Calculated properties

Crystal	Theory	Remark	Shortest B–Ru bond length between adsorbate and surface [angstrom]	Shortest H–Ru bond length between adsorbate and surface [angstrom]	Shortest C–Ru bond length between adsorbate and surface [angstrom]	Shortest O–Ru bond length between adsorbate and surface [angstrom]	Intramolecular B–H bond length of the adsorbed species [angstrom]	Intramolecular B–O bond length of the adsorbed species [angstrom]
BHOC(CF₃)(CHC(CF₃)(O)) surface species on Ru(0001)	rev-vdW-DF2	some starts fell apart, so it may be short-lived	2.16	1.78	2.13	2.18	1.37	1.39